DFT results

| compound | system | theory | remark | result |
|---|---|---|---|---|
| pristine anatase TiO2(101) | surface Ti atom (bonded to 5 O, and to S of the adsorbate; 0.7 Å below the adsorbate-free surface's top heavy atom) beside intact adsorbed H2S, coverage 0.86 per nm² | PBEsol ΔSCF on r2SCAN+rVV10 geometries | its lab check passed, but had no case like this; its calibration, in a metal, may not carry over; less sure for a transition metal in a compound | E_B(Ti 2p3/2) (adsorbate-free surface E_vac = 0, calibrated to one experimental line) 462.92 eV |
| bare C54-phase TiSi2(001) | surface Ti atom (bonded to 7 Si, and to N of the adsorbate; 0.1 Å above the adsorbate-free surface's top heavy atom; one of 2 alike) beside intact adsorbed Zr(NMe2)4, coverage 0.64 per nm² | PBEsol ΔSCF on r2SCAN+rVV10 geometries | its lab check passed, but had no case like this; the thin slab distorts; the surface is metastable, as it has a lower form; its calibration, in a metal, may not carry over; a bond of the surface opens | Ti 2p3/2 core-level binding energy (CLBE, Fermi-level reference, aligned to one measured peak) 454.03 eV |